DFT results

DFT (r2SCAN) gives orthorhombic IrNiSi2 (Pmm2) an electron-phonon coupling strength λ of 0.597 and an electron mean free path at 300 K of 8.213 nm. DFT (PBEsol) predicts that WAl3 (Pmm2) has an electron-phonon coupling strength λ of 0.431 and an electron mean free path at 300 K of 8.371 nm. DFT (PBEsol) gives orthorhombic Si7C (Amm2) (remark: doubtful) an electron-phonon coupling strength λ of 0.121 and an electron mean free path at 300 K of 16.56 nm. DFT (r2SCAN) predicts that cubic Zr2MoPt (Fm-3m) has an electron-phonon coupling strength λ of 0.157 and an electron mean free path at 300 K of 16.42 nm.